r2SCAN+rVV10 gives H2 adsorbed on a full inhibitor layer of pivalic acid (bound by tBuCOOH → C5H9O2* + ½ H2; 3.8 per nm²) on clean Ru(0001) (A = 1.57 nm² per cell) (remark: a bond of the adsorbed molecule is much longer than in the gas) a closest H···Ru contact, H of the molecule to Ru of the surface of 1.73 Å, a greatest lengthening of any hydrogen–hydrogen bond in the molecule upon adsorption of 20 % and a net Bader charge on the adsorbed molecule of -0.03 e.